Calculated properties

Within optB88-vdW, MgCdSe2 in Cm (remark: doubtful: it includes the strain energy of another functional's geometry) is found to have an energy of mixing ΔE_mix (reference states: CdSe and MgSe, both in space group F-43m) of 1.823 meV atom⁻¹.